First-principles data

DD-PBE0 on HSE06 geometries gives the Ge_Al–Mg_Al center in alpha-alumina (charge +1, spin 1/2, about C1 symmetry) (remark: HSE06, which gave the structure, may spread the hole too far) a total spin population on the Al atoms of -0.02 electrons, a total spin population on the Ge atoms of 0.00 electrons, a total spin population on the Mg atoms of 0.00 electrons and a total spin population on the O atoms of 1.01 electrons.
r2SCAN on HSE06 geometries gives the Sc_Al–V_Al center in wurtzite aluminum nitride [P6_3mc] (charge 0, spin 3/2, about Cs symmetry) a total spin population on the Al atoms of 0.01 electrons, a total spin population on the N atoms of 3.00 electrons and a total spin population on the Sc atoms of 0.00 electrons.